Relaxed structures from a DFT study of an SnS-type monolayer of SnSe; at -2% strain along the zigzag axis with the other axis held

They can include metastable forms, forms that only their symmetry keeps from distorting, and reference structures, such as a clean host or a free molecule. Many lattices were held, and may come from another functional.

A free-standing sheet (2 Se and 2 Sn atoms), relaxed in r2SCAN+rVV10:
4
Lattice="4.4813 0 0 0 4.0923 0 0 0 17" pbc="T T F"
Se 1.122 0 6.783
Sn 2.676 2.046 7.683
Sn 4.452 0 9.317
Se 1.525 2.046 10.217

A free-standing sheet (2 Se and 2 Sn atoms), relaxed in r2SCAN:
4
Lattice="4.6086 0 0 0 4.0749 0 0 0 17" pbc="T T F"
Se 1.173 0 6.79
Sn 2.733 2.037 7.707
Sn 4.598 0 9.293
Se 1.549 2.037 10.21

A free-standing sheet (2 Se and 2 Sn atoms), relaxed in PBEsol:
4
Lattice="4.2364 0 0 0 4.1525 0 0 0 17" pbc="T T F"
Se 0.99 0 6.785
Sn 2.569 2.076 7.602
Sn 4.17 0 9.398
Se 1.513 2.076 10.215

A free-standing sheet (2 Se and 2 Sn atoms), relaxed in LDA:
4
Lattice="4.1974 0 0 0 4.1142 0 0 0 17" pbc="T T F"
Se 0.97 0 6.805
Sn 2.558 2.057 7.591
Sn 4.119 0 9.409
Se 1.509 2.057 10.195
